DFT results

formula, space group, case, expt., theory, remark, result
ordered MoS0.75Te1.25, Cm, "As substituting for S (site 3 of 3), 16.7% As-doped", -, r²SCAN+rVV10, -, length of lattice vector a 27.78 Å; lattice parameter b 3.417 Å; c 5.905 Å; ⟨d⟩ from the doped site to its 3 NNs 2.538 Å; relative change in mean atomic volume -0.599 %
AgSb2AlTe5, P3m1, -, -, rev-vdW-DF2, -, D(E) averaged from about 0.4 eV below to about 0.4 eV above EF 0.263 states/eV per atom
KBa4Sb3O, Fmmm, -, -, HSE, -, computed largest eigenvalue gap in the neighborhood of the Fermi level 1.688 eV; computed highest occupied to lowest unoccupied eigenvalue gap 1.688 eV
Ta2Si, I4/mcm, -, "a = 6.142, c = 5.029 Å (C16)", r²SCAN, -, length of lattice vector a 6.169 Å; c 5.048 Å
PbCdTe2, P63mc, "nanosheet, 1L", -, HSE, -, computed bandgap 0.3 eV
ordered Cd0.25Hg0.75Te, P-43m, -, -, HSE, -, computed bandgap 0.2 eV
BiSb3Se3Te3, Cm, "neutral vacancy on the Se sublattice (site 2 of 3), 30-atom supercell, referenced to the pure elements", -, r²SCAN+D4, doubtful: it includes the strain energy of another functional's geometry, defect formation enthalpy ΔHf 1.6 eV
Al6P5N, P31m, "neutral vacancy on the Al sublattice (site 1 of 3), 36-atom supercell, referenced to the pure elements", -, vdW-DF, doubtful: it includes the strain energy of another functional's geometry, defect formation enthalpy ΔHf 5.3 eV
ordered In0.8Ga0.2As, Imm2, -, -, GGA-PBE, -, V/N 28 Å³ per atom
TaAlB4, Pmmm, "neutral vacancy on the B sublattice (site 1 of 2), supercell of 24 atoms", -, GGA-PBE, -, mean outward displacement of first-shell atoms from the defect site 0.052 Å; maximum host-atom displacement 0.133 Å
NaNdS2, R-3m, -, -, GGA-PBE, -, total magnetic moment per atom 0.8 μ_B/atom
Ti2NbVO8, Cmm2, -, -, GGA-PBEsol, -, ρ_calc 4.811 g/cm³; ⟨dNN⟩ 1.949 Å; length of lattice vector a 6.530 Å; lattice parameter b 6.562 Å; c 5.922 Å; mean interatomic distance between vanadium and its 6 nearest neighbouring atoms 1.960 Å